Simulation summary

Hf2GeSiO8 (I-4, #82), Si_Hf[0] defect (site 2 of 2), 24-atom supercell, referenced to the pure elements by GGA-PBEsol (remark: doubtful: it includes the strain energy of another functional's geometry) → formation energy 6.79 eV
CuGaI4 (I-4, #82), Ga_Cu[0] defect, 30-atom supercell, referenced to the pure elements by GGA-PBE (remark: doubtful: it includes the strain energy of another functional's geometry) → formation energy 0.50 eV
GeSi5 (P3m1, #156), F_i[0] defect, supercell of 24 atoms, under germanium-rich conditions by WC (remark: doubtful: it includes the strain energy of another functional's geometry) → formation energy -1.36 eV
delafossite AgInO2 (R-3m), neutral F interstitial, 28-atom cell, from the pure elements by r2SCAN+D3(BJ) (remark: doubtful: it includes the strain energy of another functional's geometry) → formation energy -1.44 eV
tungsten mononitride (P63mc, #186), V_W[0] defect, supercell of 36 atoms, under tungsten-rich conditions by r²SCAN (remark: doubtful: it includes the strain energy of another functional's geometry) → formation energy 1.80 eV
PbCl2-type calcium fluoride, V_F[0] defect (3-fold site), supercell of 24 atoms, under calcium-rich conditions by MACE-MPA-0 (machine-learned potential) → formation energy 0.51 eV
Hf2TiSiO8 (Cmm2, #35), V_O[0] defect (site 3 of 4), 24-atom supercell, referenced to the pure elements by GGA-PBE → formation energy 5.76 eV
In5Ga2AlSb8 (Amm2), neutral Ga-on-Sb antisite (next to 2 Ga and 2 In), 32-atom cell, from the pure elements by PBEsol+D3(BJ) (remark: doubtful: it includes the strain energy of another functional's geometry) → formation energy 1.32 eV
SrHfCu10 (P6/mmm, #191), V_Cu[0] defect (site 3 of 3), 36-atom supercell, referenced to the pure elements by vdW-DF-cx (remark: doubtful: it includes the strain energy of another functional's geometry) → formation energy 0.50 eV
SnPt2S3Se3, V_S[0] defect (site 3 of 3) in a sheet, 27-atom supercell, referenced to the pure elements by r²SCAN → formation energy 2.32 eV
GaAlNP (P3m1, #156), V_P[0] defect, 36-atom supercell, referenced to the pure elements by SevenNet-l3i5 (machine-learned potential) → formation energy 1.74 eV
InGa4AlN6 (Cm, #8), V_Ga[0] defect (site 4 of 4), 36-atom supercell, referenced to the pure elements by DFT-LDA → formation energy 7.86 eV